Calculated properties

Formula; Symmetry; Theory; Result
NiTl₂Cl₈; C2/m; r2SCAN+U+rVV10; "average partial charge on thallium by Bader partitioning 1.38 e; average partial charge on nickel by Bader partitioning 1.17 e; average partial charge on chlorine by Bader partitioning -0.49 e"
C₈H₆N₄OS; P-1; r2SCAN+rVV10; "average partial charge on carbon by Bader partitioning 0.53 e; average partial charge on hydrogen by Bader partitioning 0.12 e; average partial charge on oxygen by Bader partitioning -1.33 e; average partial charge on nitrogen by Bader partitioning -1.27 e; average partial charge on sulfur by Bader partitioning 1.43 e"
In₃MnHf₄; P4/mmm; DFT-r2SCAN; "average partial charge on hafnium by Bader partitioning 0.78 e; average partial charge on manganese by Bader partitioning -0.70 e; average partial charge on indium by Bader partitioning -0.81 e"
CaLa2Pd9; R-3m; DFT-r2SCAN; "average partial charge on calcium by Bader partitioning 1.45 e; average partial charge on lanthanum by Bader partitioning 1.49 e; average partial charge on palladium by Bader partitioning -0.49 e"
Mg8PtAu2; C2/m; DFT-r2SCAN; "average partial charge on magnesium by Bader partitioning 1.48 e; average partial charge on platinum by Bader partitioning -4.46 e; average partial charge on gold by Bader partitioning -3.68 e"
Sc5Mg; P4/mmm; DFT-r2SCAN; average partial charge on magnesium by Bader partitioning -0.71 e
Ti₆Ca₂O₁₁N₂; Cm; DFT-r2SCAN; "average partial charge on calcium by Bader partitioning 1.66 e; average partial charge on titanium by Bader partitioning 2.25 e; average partial charge on oxygen by Bader partitioning -1.26 e; average partial charge on nitrogen by Bader partitioning -1.46 e"
SnSc₄SbTe₂; P2/m; r2SCAN+rVV10; "average partial charge on scandium by Bader partitioning 1.55 e; average partial charge on tin by Bader partitioning -1.77 e; average partial charge on antimony by Bader partitioning -1.69 e; average partial charge on tellurium by Bader partitioning -1.38 e"